DFT results

DFT-PBEsol run on zinc-blende InP (F-43m), N on P's site, neutral finished: distance between N and its 4 nearest In neighbours = 2.27 angstrom, N–In stretching force constant for the 4 nearest In neighbors = 4.7 eV/Å²